{"compound": "HfRh2Ba3O9", "space_group": "No. 164", "system": "at 300 K", "method": "DFT-r2SCAN", "remark": "metallic, and in good metals electrons carry most of the heat; the lattice part leaves out scattering by electrons, so may be too high", "phononic part of the thermal conductivity for heat flow along the crystallographic a axis [W/mK]": 4.3, "lattice thermal conductivity along the b axis [W/mK]": 4.3, "κ_lat (c axis) [W/mK]": 4.2}
{"compound": "ThTe3", "space_group": "P21/m", "system": "at 300 K", "method": "r2SCAN+rVV10", "κph [W/mK]": 1.9, "lattice thermal conductivity κ_pure of isotopically pure material [W/mK]": 1.9, "lattice thermal conductivity κL for 100 nm grains [W/mK]": 1.3, "lattice component of thermal diffusivity [mm²/s]": 1.7, "volumetric specific heat at constant volume [MJ/(m³ K)]": 1.13, "heat-capacity-weighted anharmonic linewidth (% of frequency)": 1.7}
{"compound": "double perovskite RuEuSr2O6", "system": "at 300 K", "method": "DFT-r2SCAN", "κph [W/mK]": 3.1, "lattice thermal conductivity κ_pure of isotopically pure material [W/mK]": 3.1, "lattice thermal conductivity κL for 100 nm grains [W/mK]": 2.3, "lattice component of thermal diffusivity [mm²/s]": 1.2, "volumetric specific heat at constant volume [MJ/(m³ K)]": 2.45, "heat-capacity-weighted anharmonic linewidth (% of frequency)": 2.8}
{"compound": "WSeS", "space_group": "No. 164", "system": "at 300 K", "method": "r2SCAN+rVV10", "κph [W/mK]": 73, "lattice thermal conductivity κ_pure of isotopically pure material [W/mK]": 91, "lattice thermal conductivity κL for 100 nm grains [W/mK]": 22, "lattice component of thermal diffusivity [mm²/s]": 39, "volumetric specific heat at constant volume [MJ/(m³ K)]": 1.90, "heat-capacity-weighted anharmonic linewidth (% of frequency)": 0.17}